Computed values

free-standing (011) slab of polar orthorhombic (Pca21) HfO$_2$ with 8 cation layers, polar axis ∥ c, double-sided H$_2$O adsorption at 4 per 37 Å² per face
functional: r2SCAN+rVV10
remark: this method missed its lab check; includes the effect of the field from its faces' net charge; the bare film is only metastable
binding energy per adsorbed H$_2$O relative to the pristine film (negative for favorable binding): -1.421 eV

c-ZrO$_2$ (100) slab in vacuum (Fm-3m, 6 cation layers), 1 H$_2$O(ads) per side per cell, cell area 26 Å²
functional: PBEsol on r2SCAN+rVV10 geometries
remark: the same calculation in r2SCAN+rVV10 missed its lab check; the film left that phase as it relaxed, and what it became depends on the search; the bare film was held to its symmetry
binding energy per adsorbed H$_2$O relative to the pristine film (negative for favorable binding): -3.541 eV

unsupported 6-cation-layer Hf$_{0.5}$Zr$_{0.5}$O$_2$ (001) slab cleaved from the tetragonal P42/nmc phase, 3.6 x 3.6 x 5.2 Å reference cell for hkl, interleaved Hf and Zr planes, top and bottom surfaces each with 1 NH$_3$ adsorbed per 26 Å² cell
functional: r2SCAN+rVV10
remark: not checked against measurements; the film left that phase as it relaxed, and what it became depends on the search; the bare film is only metastable
binding energy per adsorbed NH$_3$ relative to the pristine film (negative for favorable binding): -1.599 eV